| formula | space group | method | remark | result | observed |
|---|---|---|---|---|---|
| FeMn2LiO6 | C2/m, monoclinic | r2SCAN+U | the magnetic order is undecided | maximum on-site magnetic moment 3.94 μ_B; saturation magnetization 0.11 T; lowest energy among non-FM spin configurations, referenced to FM -41.8 meV per magnetic atom | - |
| lithium iron dioxide | Fd-3m, cubic | r2SCANh | - | maximum on-site magnetic moment 4.00 μ_B; saturation magnetization 1.62 T | LiFeO2 (tetragonal, I41/amd): ordered moment = 4.5 μB (for Fe, 77 K) |
| Eu2CBi | Cc, monoclinic | r2SCAN+rVV10 | - | maximum on-site magnetic moment 6.79 μ_B; saturation magnetization 1.53 T; modulus of the electron spin polarization P(E_F) 100 %; lowest energy among non-FM spin configurations, referenced to FM 7 meV per magnetic atom | - |
| PdMn2 | I4/mmm, tetragonal | DFT-r2SCAN | - | maximum on-site magnetic moment 3.97 μ_B; saturation magnetization 0.00 T; modulus of the electron spin polarization P(E_F) 0.00 %; lowest energy among non-FM spin configurations, referenced to FM -269 meV per magnetic atom | - |
| Mo2FeKO8 | P-3m1, trigonal | r2SCAN+U | - | maximum on-site magnetic moment 4.05 μ_B; saturation magnetization 0.00 T; lowest energy among non-FM spin configurations, referenced to FM -1 meV per magnetic atom | - |
| Sn16MoGe8Si7 | P-4, tetragonal | DFT-r2SCAN | - | maximum on-site magnetic moment 1.77 μ_B; saturation magnetization 0.00 T; lowest energy among non-FM spin configurations, referenced to FM -19 meV per magnetic atom | - |
| Gd2Ti2O7 | Fd-3m | DFT-r2SCAN | - | maximum on-site magnetic moment 6.82 μ_B; saturation magnetization 0.00 T; lowest energy among non-FM spin configurations, referenced to FM -3 meV per magnetic atom | ordered moment = 7 μB (pyrochlore, polycrystal, for Gd, 0.8 K, on the ordered three quarters of Gd spins, intermediate phase, 160Gd-enriched, polarised neutron diffraction) |
| RhNi2O4 | Imma, orthorhombic | DFT-r2SCAN | - | maximum on-site magnetic moment 1.65 μ_B; saturation magnetization 0.16 T; modulus of the electron spin polarization P(E_F) 100 %; lowest energy among non-FM spin configurations, referenced to FM -148 meV per magnetic atom | - |
| AlCe4Si3O16 | P-4m2, tetragonal | DFT-r2SCAN | the magnetic order is undecided | maximum on-site magnetic moment 0.10 μ_B; saturation magnetization 0.04 T; modulus of the electron spin polarization P(E_F) 61 %; lowest energy among non-FM spin configurations, referenced to FM 2 meV per magnetic atom | - |
| Co18Au20Ge3 | P-3 | DFT-r2SCAN | the magnetic order is undecided | maximum on-site magnetic moment 1.98 μ_B; saturation magnetization 0.63 T; modulus of the electron spin polarization P(E_F) 42 %; lowest energy among non-FM spin configurations, referenced to FM 0.0 meV per magnetic atom | - |
| HfIn16EuAs6Se36 | P1, triclinic | r2SCAN+rVV10 | the magnetic order is undecided | maximum on-site magnetic moment 6.70 μ_B; saturation magnetization 0.05 T; lowest energy among non-FM spin configurations, referenced to FM 0.0 meV per magnetic atom | - |
| RuSn16Ca15O48 | R3, rhombohedral | B3LYP | the magnetic order is undecided | maximum on-site magnetic moment 1.24 μ_B; saturation magnetization 0.02 T | - |
| ZrVSi | P4/nmm | DFT-r2SCAN | the magnetic order is undecided | maximum on-site magnetic moment 0.32 μ_B; saturation magnetization 0.00 T; modulus of the electron spin polarization P(E_F) 0.00 %; lowest energy among non-FM spin configurations, referenced to FM 0.0 meV per magnetic atom | - |
| Ru2Ta3P2 | P4/mmm, tetragonal | DFT-r2SCAN | the magnetic order is undecided | maximum on-site magnetic moment 0.16 μ_B; saturation magnetization 0.04 T; modulus of the electron spin polarization P(E_F) 14 %; lowest energy among non-FM spin configurations, referenced to FM 2 meV per magnetic atom | - |
| CuSiO3 | P2/m | r2SCAN+U+rVV10 | - | maximum on-site magnetic moment 0.75 μ_B; saturation magnetization 0.00 T; lowest energy among non-FM spin configurations, referenced to FM -2 meV per magnetic atom | - |
| Pd8Rh9Mn4Mg12Sr2 | P-3m1, trigonal | r2SCAN+rVV10 | the magnetic order is undecided | maximum on-site magnetic moment 3.95 μ_B; saturation magnetization 0.00 T; modulus of the electron spin polarization P(E_F) 0.00 %; lowest energy among non-FM spin configurations, referenced to FM -1 meV per magnetic atom | - |
| TiNiRh2 | Cmcm | DFT-r2SCAN | - | maximum on-site magnetic moment 0.67 μ_B; saturation magnetization 0.22 T; modulus of the electron spin polarization P(E_F) 20 %; lowest energy among non-FM spin configurations, referenced to FM 22.4 meV per magnetic atom | - |
| Mn2Sr2OF6 | Fd-3m, cubic | r2SCAN+rVV10 | - | maximum on-site magnetic moment 4.24 μ_B; saturation magnetization 0.00 T; lowest energy among non-FM spin configurations, referenced to FM -18 meV per magnetic atom | - |
| ZrCr2C6Te4 | P-3m1, trigonal | DFT-r2SCAN | the magnetic order is undecided | maximum on-site magnetic moment 3.46 μ_B; saturation magnetization 0.28 T; modulus of the electron spin polarization P(E_F) 38 %; lowest energy among non-FM spin configurations, referenced to FM 0.0 meV per magnetic atom | - |
| Mn4Ca33GeO38 | R3, rhombohedral | r2SCANh | the magnetic order is undecided | maximum on-site magnetic moment 4.35 μ_B; saturation magnetization 0.00 T; lowest energy among non-FM spin configurations, referenced to FM 0.0 meV per magnetic atom | - |
| ScVFe2 | Fm-3m | DFT-r2SCAN | - | maximum on-site magnetic moment 2.44 μ_B; saturation magnetization 0.32 T; modulus of the electron spin polarization P(E_F) 41 % | - |
| Ga5Ni8Mn3 | Pm-3m, cubic | DFT-r2SCAN | - | maximum on-site magnetic moment 3.68 μ_B; saturation magnetization 0.85 T; modulus of the electron spin polarization P(E_F) 47 %; lowest energy among non-FM spin configurations, referenced to FM 58 meV per magnetic atom | - |
| columbite-type nickel(II) niobate | - | DFT-r2SCAN | the magnetic order is undecided | maximum on-site magnetic moment 1.64 μ_B; saturation magnetization 0.23 T; lowest energy among non-FM spin configurations, referenced to FM 0.0 meV per magnetic atom | - |
| PrFeGe2 | P-1 | DFT-r2SCAN | 4f moments left out | maximum on-site magnetic moment 2.27 μ_B; saturation magnetization 0.00 T; modulus of the electron spin polarization P(E_F) 0.00 %; lowest energy among non-FM spin configurations, referenced to FM -62 meV per magnetic atom | - |